1. wurtzite gallium(III) nitride [P6_3mc], Ca–Mg defect pair (Ca_Ga–Mg_Ga), charge 0, spin 1, about C1 symmetry, nucleus: Ga with 4 N at 1.93 to 1.94 Å, 1.93 Å from the atom with the most spin: PBEsol on HSE06 geometries quadrupole coupling eQVzz/h of ⁶⁹Ga 8.44 MHz, net spin on the atom (in its Voronoi cell) -0.002 electrons